Computed values

* aqueous cleavage of the Si-C bond of Si(OH)$_3$-C$_2$H$_5$ (a cluster model of a low-k film, as made or after a plasma) by HF$_2$⁻, 3 additional explicit water molecules, 1 M etchant, associative mechanism: PBE0-D3(BJ)/SMD//B3LYP-D4 (remark: this method missed its lab check) effective activation Gibbs energy at 25 °C (maximum rise above the lowest preceding minimum, reactants included) 161.1 kJ/mol, base-10 logarithm of the per-bond Eyring rate in s⁻¹ at 25 °C and an etchant concentration of 1 mol L⁻¹ -15.4
* Si-Si bond-breaking attack of OH⁻(aq) on the Si(SiH$_3$)$_2$(OH)-SiH$_3$ cluster model of silicon, 2 additional explicit water molecules, 1 M etchant, associative mechanism: ωB97M-V/C-PCM//B3LYP-D4 (remark: this method missed its lab check) effective activation Gibbs energy at 25 °C (maximum rise above the lowest preceding minimum, reactants included) 54.6 kJ/mol, base-10 logarithm of the per-bond Eyring rate in s⁻¹ at 25 °C and an etchant concentration of 1 mol L⁻¹ 3.2
* Si–O cleavage reaction Si(CH$_3$)$_2$(OH)–OSi(OH)$_3$ + OH⁻ + N(CH$_3$)$_4$⁺ in water (cluster model of low-κ OSG), reactants plus 3 explicit H2O, preformed etchant complex conc. 1 M, associative mechanism: ωB97M-V/C-PCM//B3LYP-D4 (remark: this method missed its lab check) effective activation Gibbs energy at 25 °C (maximum rise above the lowest preceding minimum, reactants included) 86.8 kJ/mol, log10 of the reaction rate per bond in 1/s from the Eyring equation at 25 °C with the preassociated etchant complex at 1 M -2.4
* Si-O bond breaking by H$_3$PO$_4$(aq) in SiO$_2$ modeled as a SiF$_3$-OSiH$_3$ cluster, associative alternative to the lowest reaction path identified, at 1 M etchant with 4 more explicit waters: r2SCAN-D4/SMD//B3LYP-D4 (remark: this method missed its lab check) effective activation Gibbs energy at 25 °C (maximum rise above the lowest preceding minimum, reactants included) 42.9 kJ/mol
* aqueous cleavage of the Si-O bond of Si(OSi(OH)3)F2-OSi(OH)3 (a cluster model of SiO2) by acid hydrolysis with H3O⁺, 3 additional explicit water molecules, 1 M etchant, associative mechanism: LC-ωPBE-D3(BJ)/SMD//B3LYP-D4 (remark: this method missed its lab check; probably too high, as the hydronium must stay beside the bond) effective activation Gibbs energy at 25 °C (maximum rise above the lowest preceding minimum, reactants included) 78.1 kJ/mol, base-10 logarithm of the per-bond Eyring rate in s⁻¹ at 25 °C and an etchant concentration of 1 mol L⁻¹ -0.9
* reaction of the HF$_2$⁻ anion with Si(SiH$_3$)$_2$(OH)–GeH$_3$ (model compound for SiGe) that cleaves the Si–Ge linkage in water, 3 additional explicit water molecules, 1 M etchant, associative mechanism: PBE0-D3(BJ)/SMD//B3LYP-D4 (remark: this method missed its lab check; ωB97M-V's barriers for Ge and SiGe are far above those from measured etch rates) effective activation Gibbs energy at 25 °C (maximum rise above the lowest preceding minimum, reactants included) 54.9 kJ/mol, base-10 logarithm of the per-bond Eyring rate in s⁻¹ at 25 °C and an etchant concentration of 1 mol L⁻¹ 3.2
* reaction of the OH⁻ anion with SiF$_3$–OSiH$_3$ (model compound for SiO$_2$) that cleaves the Si–O linkage in water, without additional explicit water molecules, etchant 1 mol L⁻¹, associative route: ωB97M-V/C-PCM//B3LYP-D4 (remark: this method missed its lab check; with so few waters the barrier may be far off) effective activation Gibbs energy at 25 °C (maximum rise above the lowest preceding minimum, reactants included) 94.2 kJ/mol, base-10 logarithm of the per-bond Eyring rate in s⁻¹ at 25 °C and an etchant concentration of 1 mol L⁻¹ -3.7
* the aqueous cleavage of the Zr-O bond of Zr(OH)3-OZr(OH)3 (a cluster model of ZrO2) by H2O2 (keeping its O-O bond), 3 further explicit waters, etchant at 1 mol/L, a path on which the metal first binds the new group: ωB97M-V/C-PCM//B3LYP-D4 (remark: this method missed its lab check; the metal has fewer neighbors than in many solids, so may react far more easily than its film; the metal may hold too few waters; ωB97M-V's barriers on metals are below measured ones; forms with a further bridge, which can be much lower, were left out) effective activation Gibbs energy at 25 °C (maximum rise above the lowest preceding minimum, reactants included) 55.0 kJ/mol, base-10 logarithm of the per-bond Eyring rate in s⁻¹ at 25 °C and an etchant concentration of 1 mol L⁻¹ 3.2
* Hf–O bond cleavage of the Hf(OH)$_3$–OY(OH)$_2$(H$_2$O) cluster (a doped/mixed HfO$_2$ model) by H$_2$O$_2$ in water, O–O bond retained, 3 additional explicit water molecules, 1 M etchant, alternative to the lowest pathway found, incoming group binds to the metal first: LC-ωPBE-D3(BJ)/SMD//B3LYP-D4 (remark: this method missed its lab check; the metal has fewer neighbors than in many solids, so may react far more easily than its film; the metal may hold too few waters; ωB97M-V's barriers on metals are below measured ones; forms with a further bridge, which can be much lower, were left out) effective activation Gibbs energy at 25 °C (maximum rise above the lowest preceding minimum, reactants included) 67.6 kJ/mol
* silicon nitride wet-etch step in which aqueous F⁻ with NH$_4$⁺ breaks the Si-N bond of the model cluster Si(NH$_2$)(OH)$_2$-NHSiH$_3$, explicit solvation by 3 extra waters, 1 molar etchant in preassociated form, associative channel, distinct from the lowest channel identified: ωB97M-V/C-PCM//B3LYP-D4 (remark: this method missed its lab check; ωB97M-V's Si-N barriers are far below those from measured etch rates) effective activation Gibbs energy at 25 °C (maximum rise above the lowest preceding minimum, reactants included) 86.4 kJ/mol
* breaking of the Si-C linkage in Si(OH)F$_2$-CH$_2$SiH$_3$ (model of SiC or SiCO) by two HF molecules, aqueous, reactants plus 3 explicit H2O, preformed etchant complex conc. 1 M, associative mechanism: PBE0-D3(BJ)/SMD//B3LYP-D4 (remark: this method missed its lab check; B3LYP-D4 and ωB97M-V disagree, so the saddle may be misplaced) effective activation Gibbs energy at 25 °C (maximum rise above the lowest preceding minimum, reactants included) 143.2 kJ/mol, log10 of the reaction rate per bond in 1/s from the Eyring equation at 25 °C with the preassociated etchant complex at 1 M -12.3
* H$_3$PO$_4$-facilitated rupture of the Si–N linkage SiF$_2$-NH by H2O in a cyclic SiF$_2$NH(SiH$_2$NH) cluster model of silicon nitride under aqueous conditions, associative alternative to the lowest reaction path identified, at 1 M etchant with 3 more explicit waters: LC-ωPBE-D3(BJ)/SMD//B3LYP-D4 (remark: this method missed its lab check; ωB97M-V's Si-N barriers are far below those from measured etch rates) effective activation Gibbs energy at 25 °C (maximum rise above the lowest preceding minimum, reactants included) 87.1 kJ/mol
* aqueous cleavage of the Zn-O bond of Zn(OH)(H2O)2-OZn(OH)(H2O)2 (a cluster model of an oxide of In, Ga, Zn or Sn, such as IGZO or ITO) by water (helped by NH3), 3 extra explicit H2O, [etchant] = 1 M, hydrolysis pathway: PBE0-D3(BJ)/SMD//B3LYP-D4 (remark: this method missed its lab check; the metal has fewer neighbors than in many solids, so may react far more easily than its film; the metal may hold too few waters; ωB97M-V's barriers on metals are below measured ones; forms with a further bridge, which can be much lower, were left out) maximum Gibbs energy rise from the reactants or any on- or off-path minimum to a later transition state at 25 °C 64.0 kJ/mol, base-10 logarithm of the per-bond Eyring rate in s⁻¹ at 25 °C and an etchant concentration of 1 mol L⁻¹ 1.6
* water attack on Si(OH)$_3$-F with Si–F bond rupture in aqueous media, associative reaction in pure water with 6 more waters included explicitly: LC-ωPBE-D3(BJ)/SMD//B3LYP-D4 (remark: this method missed its lab check) effective activation Gibbs energy at 25 °C (maximum rise above the lowest preceding minimum, reactants included) 64.4 kJ/mol, log10(k$_{Eyring}$/s⁻¹) per bond at 25 °C in pure water 1.5
* aqueous cleavage of the Si-H bond of Si(CH3)3-H (a cluster model of hydrogen-rich SiC or SiCO) by HF, 3 additional explicit water molecules, 1 M etchant, direct pathway without adduct formation: ωB97M-V/C-PCM//B3LYP-D4 (remark: this method missed its lab check) effective activation Gibbs energy at 25 °C (maximum rise above the lowest preceding minimum, reactants included) 141.9 kJ/mol, base-10 logarithm of the per-bond Eyring rate in s⁻¹ at 25 °C and an etchant concentration of 1 mol L⁻¹ -12.1
* the aqueous cleavage of the Ge-O bond of Ge(OH)-OGeOH (a cluster model of GeO) by acid hydrolysis with H3O⁺, 3 further explicit waters, etchant at 1 mol/L, an alternative to the lowest path found, associative path: r2SCAN-D4/SMD//B3LYP-D4 (remark: this method missed its lab check) effective activation Gibbs energy at 25 °C (maximum rise above the lowest preceding minimum, reactants included) 28.8 kJ/mol
* aqueous oxidation of the Si-Ge bond of SiH2-Ge on an edge of a ten-atom cage cut from silicon and capped with H, as on a (100) face, with Si elsewhere (a cluster model of SiGe) by HO2⁻, explicit solvation by 3 extra waters, 1 molar etchant, oxidation in more than one elementary step: LC-ωPBE-D3(BJ)/SMD//B3LYP-D4 (remark: this method missed its lab check; ωB97M-V's barriers for Ge and SiGe are far above those from measured etch rates) effective activation Gibbs energy at 25 °C (maximum rise above the lowest preceding minimum, reactants included) 82.4 kJ/mol, base-10 logarithm of the per-bond Eyring rate in s⁻¹ at 25 °C and an etchant concentration of 1 mol L⁻¹ -1.6
* reaction of the NH$_2$O⁻ anion with SiH$_2$(OH)–GeH$_3$ (model compound for SiGe) that cleaves the Si–Ge linkage in water, 3 additional explicit water molecules, 1 M etchant, associative mechanism: ωB97M-V/C-PCM//B3LYP-D4 (remark: this method missed its lab check; ωB97M-V's barriers for Ge and SiGe are far above those from measured etch rates) effective activation Gibbs energy at 25 °C (maximum rise above the lowest preceding minimum, reactants included) 37.7 kJ/mol, base-10 logarithm of the per-bond Eyring rate in s⁻¹ at 25 °C and an etchant concentration of 1 mol L⁻¹ 6.2
* Al-N bond breaking by H$_3$PO$_4$(aq) in AlN modeled as an Al(OH)$_2$(H$_2$O)-NH$_2$ cluster, 3 additional explicit water molecules, 1 M etchant, pathway in which the metal first binds the incoming group: ωB97M-V/C-PCM//B3LYP-D4 (remark: this method missed its lab check; the metal has fewer neighbors than in many solids, so may react far more easily than its film; the metal may hold too few waters; ωB97M-V's barriers on metals are below measured ones) effective activation Gibbs energy at 25 °C (maximum rise above the lowest preceding minimum, reactants included) 28.7 kJ/mol, base-10 logarithm of the per-bond Eyring rate in s⁻¹ at 25 °C and an etchant concentration of 1 mol L⁻¹ 7.8
* reaction of the HF$_2$⁻ anion with Si(OSiH$_3$)F$_2$–OSiH$_3$ (model compound for SiO$_2$) that cleaves the Si–O linkage in water, associative alternative to the lowest reaction path identified, at 1 M etchant with 2 more explicit waters: r2SCAN-D4/SMD//B3LYP-D4 (remark: this method missed its lab check) effective activation Gibbs energy at 25 °C (maximum rise above the lowest preceding minimum, reactants included) 21.3 kJ/mol
* aqueous-phase acidic Si–Br hydrolysis with H$_3$O⁺ in a Si(SiH$_3$)$_3$–Br cluster representing silicon after halogen etching, 6 additional explicit water molecules, 1 M etchant, associative mechanism: ωB97M-V/SMD//B3LYP-D4 (remark: this method missed its lab check; probably too high, as the hydronium must stay beside the bond) effective activation Gibbs energy at 25 °C (maximum rise above the lowest preceding minimum, reactants included) 36.7 kJ/mol, base-10 logarithm of the per-bond Eyring rate in s⁻¹ at 25 °C and an etchant concentration of 1 mol L⁻¹ 6.4, log_10 of the per-bond second-order Eyring rate constant (M⁻¹ s⁻¹) at 25 °C in the dilute limit 6.4
* the aqueous cleavage of the Ge-O bond of GeF3-OSi(OH)3 (a cluster model of a silicate of Ge) by OH⁻, 3 further explicit waters, etchant at 1 mol/L, an alternative to the lowest path found, associative path: ωB97M-V/C-PCM//B3LYP-D4 (remark: this method missed its lab check; rough, as a constrained structure stands in for a saddle) effective activation Gibbs energy at 25 °C (maximum rise above the lowest preceding minimum, reactants included) 45.9 kJ/mol
* aqueous H2O attack, assisted by H$_3$PO$_4$, on the Si-O bond of the SiH(CH$_3$)$_2$-OSiH$_3$ cluster (silylated oxide or low-k film model), 3 additional explicit water molecules, 1 M etchant, associative mechanism: LC-ωPBE-D3(BJ)/SMD//B3LYP-D4 (remark: this method missed its lab check) effective activation Gibbs energy at 25 °C (maximum rise above the lowest preceding minimum, reactants included) 91.5 kJ/mol, base-10 logarithm of the per-bond Eyring rate in s⁻¹ at 25 °C and an etchant concentration of 1 mol L⁻¹ -3.2
* the aqueous oxidation of the Si-Si bond of SiH(SiH3)(OH)-SiH3 (a cluster model of silicon) by ClO⁻, 3 further explicit waters, etchant at 1 mol/L, an alternative to the lowest path found, multistep oxidation: LC-ωPBE-D3(BJ)/SMD//B3LYP-D4 (remark: this method missed its lab check; only the oxidant's O transfer was searched, and its Cl transfer may be much faster) effective activation Gibbs energy at 25 °C (maximum rise above the lowest preceding minimum, reactants included) 65.2 kJ/mol